First-principles data

compound  symmetry  case  theory  remark  ρ(295 K) of a square wire, w = h = 5 nm [uOhm cm]  ρ(295 K) of a square wire, w = h = 10 nm [uOhm cm]  ρ(295 K) of a square wire, w = h = 20 nm [uOhm cm]
FeB-type titanium monosilicide  Pnma, #62  (001) surface orientation, [010] transport direction, no grain boundaries, purely diffuse surface scattering  r2SCAN + a Boltzmann size-effect model  not checked against measurements; its bulk resistivity comes from a calculation that missed its lab check  75.0  47.9  33.8